Simulation summary

PBEsol predicts that a (112̄0) slab of ZrAuIn in P6₃mc (9.1 Å film) has a density of states within about 0.2 eV of the Fermi level of 0.948 states/eV per atom.
HISS+SOC predicts that a (101̄0) slab of TaMoAs₂ in P3̄m1 (5.7 Å film) has a density of states within about 0.2 eV of the Fermi level of 0.563 states/eV per atom.
PBEsol predicts that UBC in Cmcm has a density of states within about 0.2 eV of the Fermi level of 1.126 states/eV per atom.
r²SCAN predicts that a (110) slab of SrCuGe in I4₁md (7.6 Å film) has a density of states within about 0.2 eV of the Fermi level of 0.634 states/eV per atom.
r2SCAN+SOC gives a (110) slab of IrRh₃ in Pmmm (8.8 Å film) (remark: doubtful) a density of states within about 0.2 eV of the Fermi level of 1.355 states/eV per atom.
vdW-DF predicts that a (101̄0) slab of Sc₃Au₂CuZn₃ in P6̄2m (12.2 Å film) has a density of states within about 0.2 eV of the Fermi level of 0.842 states/eV per atom.
PBEsol gives a (100) slab of U₂Pt₂In in P4₂/mnm (14.8 Å film) a density of states within about 0.2 eV of the Fermi level of 2.045 states/eV per atom and a largest spin moment on one atom of 2.050 μB.
rVV10 predicts that TcCl3 in C2/m has a density of states within about 0.2 eV of the Fermi level of 1.166 states/eV per atom.
PBEsol predicts that a film, in (001) orientation, of ZrTiSi (about 7 Å thick (on the ordered crystal's own axes), with Hf for the outermost Zr) has a density of states within about 0.2 eV of the Fermi level of 1.015 states/eV per atom.
PBEsol gives a (100) slab of WTaAs₃ in C2/m (11.0 Å film) a density of states within about 0.2 eV of the Fermi level of 0.564 states/eV per atom.
TM gives Y2ZnIn in Fm-3m a density of states within about 0.2 eV of the Fermi level of 0.690 states/eV per atom and a mean Fermi velocity of 3.403 10⁵ m/s.
r²SCAN predicts that a (100) slab of TaRh₂Al in I4/mmm (4.0 Å film) has a density of states within about 0.2 eV of the Fermi level of 1.147 states/eV per atom.
HSE06 gives a film, in (100) orientation, of PtZn₃ (about 8 Å thick, with Pd for the outermost Pt) (remark: doubtful) a density of states within about 0.2 eV of the Fermi level of 0.221 states/eV per atom.
r²SCAN predicts that a film, in (010) orientation, of ScTiGe₄ (about 9 Å thick (on the ordered crystal's own axes)) has a density of states within about 0.2 eV of the Fermi level of 0.574 states/eV per atom.
r2SCAN+rVV10 predicts that a (010) slab of NbRhNi in Amm2 (3.6 Å film) has a density of states within about 0.2 eV of the Fermi level of 0.806 states/eV per atom.
PBEsol gives Zr₂TaRh in P4/mmm a density of states within about 0.2 eV of the Fermi level of 0.887 states/eV per atom and a mean Fermi velocity of 3.738 10⁵ m/s.
PBEsol predicts that a (001) film of SrNi2Ga2 (about 9 Å thick (on the ordered crystal's own axes), with Rh for the outermost Ni) (remark: doubtful) has a density of states within about 0.2 eV of the Fermi level of 0.632 states/eV per atom.
PBEsol predicts that MnFeNi2 in R3m (remark: doubtful) has a density of states within about 0.2 eV of the Fermi level of 1.354 states/eV per atom, a mean Fermi velocity of 2.649 10⁵ m/s, a spin polarisation near the Fermi level of -4.00 %, a shear modulus (Hill average) of 121.4 GPa, a Young's modulus (Hill average) of 305.4 GPa and an elastic constant C11 of 417.1 GPa.
PBEsol predicts that a (110) slab of ScPd₂Pb in Fm3̄m (7.0 Å film) has a density of states within about 0.2 eV of the Fermi level of 0.511 states/eV per atom.
r²SCAN predicts that a (110) slab of Ti₈Nb in I4/mmm (6.1 Å film) has a density of states within about 0.2 eV of the Fermi level of 1.980 states/eV per atom.
HSE06 predicts that a (112̄0) slab of Ag₃Cu₂Al₃ in P3m1 (7.1 Å film) has a density of states within about 0.2 eV of the Fermi level of 0.239 states/eV per atom.
HSE06 predicts that a (001) slab of YAu₃ in Pmmn (5.1 Å film) has a density of states within about 0.2 eV of the Fermi level of 0.302 states/eV per atom.
HSE06 predicts that a film, in (101̄1) orientation, of La₃Y₂ (about 9 Å thick ({733} on the underlying cubic axes)) has a density of states within about 0.2 eV of the Fermi level of 1.196 states/eV per atom.
PBEsol predicts that a (311) slab of L12 NbRh₃ (3.5 Å film) has a density of states within about 0.2 eV of the Fermi level of 1.510 states/eV per atom.
r²SCAN predicts that a (101̄0) slab of PdAu₃Cu₂In₃ in P6̄2m (6.6 Å film) has a density of states within about 0.2 eV of the Fermi level of 0.391 states/eV per atom.
HSE06 predicts that a (112̄0) slab of TiIr₂RhAl₄ in R3̄m (8.5 Å film) (remark: not the ground state) has a density of states within about 0.2 eV of the Fermi level of 0.336 states/eV per atom and a spin polarisation near the Fermi level of -2.66 %.
PBEsol gives a (110) slab of TaPd₂Cu in P4/mmm (8.0 Å film) (remark: doubtful) a density of states within about 0.2 eV of the Fermi level of 0.757 states/eV per atom.
PBEsol predicts that a (112̄0) slab of CdBiSb in P3m1 (8.5 Å film) has a density of states within about 0.2 eV of the Fermi level of 0.242 states/eV per atom.
r²SCAN predicts that a film, in (101) orientation, of Mg₄GaSn (about 11 Å thick ({111} on the underlying cubic axes), with Li for the outermost Mg) (remark: doubtful) has a density of states within about 0.2 eV of the Fermi level of 0.489 states/eV per atom.
HSE06 gives a (100) film of Ir3Co (about 8 Å thick) a density of states within about 0.2 eV of the Fermi level of 0.541 states/eV per atom, a spin polarisation near the Fermi level of -21.01 % and a largest spin moment on one atom of 2.352 μB.
r²SCAN predicts that the (100) surface of TaRuCu2 in I4/mmm (5.4 Å film) has a density of states within about 0.2 eV of the Fermi level of 0.854 states/eV per atom.
LDA predicts that a (101̄0) slab of MgSc₃In₂ in P3̄m1 (12.9 Å film) has a density of states within about 0.2 eV of the Fermi level of 1.014 states/eV per atom.